Within PBEsol+DMFT, As on the O site (AsO) (next to 1 Cu) in dicalcium cuprate (Ca2CuO3) in No. 71 (on 1 of 15 sublattice sites) is found to have a max. long-lived d moment (PM state) of 0.018 μ_B and a largest instantaneous d-electron local moment of 0.570 μ_B.